Calculated properties

r²SCAN predicts that monoclinic LaY3Se8 (space group Cm) has a Debye temperature from elastic wave velocities of 233.1 K.